crystal & symmetry & theory & remark & formation energy [eV per atom] \\
\hline
Hg2Zn3S2Se3 & Imm2 & WC & - & -0.51 \\
Sc$_{3}$CrHf$_{3}$N$_{8}$ & #166 & PBEsol & - & -1.74 \\
Zr$_{3}$NbMg$_{2}$C$_{2}$ & #187 & HSE06 & doubtful: it includes the strain energy of another functional's geometry & -0.51 \\
Hf$_{2}$N$_{2}$O & #139 & PBEsol & - & -2.34 \\
MoZn$_{2}$Cu & #139 & PBEsol & - & 0.28 \\
BaPbHf2O6 & Pmm2 & vdW-DF-cx & doubtful: it includes the strain energy of another functional's geometry & -3.23 \\
Ti$_{3}$VSe$_{8}$ & #164 & BEEF-vdW & doubtful: it includes the strain energy of another functional's geometry & -0.97 \\
AlBNP & C2/m & rev-vdW-DF2 & - & -0.69 \\
In$_{5}$GaAl$_{2}$N$_{4}$Sb$_{4}$ & #6 & LDA & doubtful: it includes the strain energy of another functional's geometry & -0.06 \\
Mg$_{2}$LuAu$_{2}$Ga$_{2}$ & #166 & vdW-DF-cx & doubtful: it includes the strain energy of another functional's geometry & -0.52 \\
Ti$_{8}$AgAuAl$_{6}$ & #139 & PBEsol & - & -0.38 \\
Ge$_{5}$Si$_{3}$C$_{6}$ & #8 & PET-OMat-S (machine-learned potential) & - & 0.43 \\